Computed values

| crystal | space group | case | functional | remark | result |
|---|---|---|---|---|---|
| orthorhombic InAlBi$_{2}$ intermetallic | No. 38 | (010) slab, 12.1 Å thick | DFT-PBEsol | - | calculated band gap 0.0 eV |
| tetragonal GaAl$_{4}$P$_{5}$ (gallium aluminum phosphide) | No. 82 | - | DFT-PBE | - | hole mass (harmonic mean over directions) 0.326 m_e |
| hexagonal BaNa$_{9}$ intermetallic | No. 187 | (11$\bar{2}$0) slab, 7.8 Å thick | DFT-PBE | - | calculated band gap 0.0 eV |
| Sc3TiN4 | Pm-3m | - | DFT-PBE | doubtful | density of states within about 0.4 eV of the Fermi level 0.171 states/eV per atom |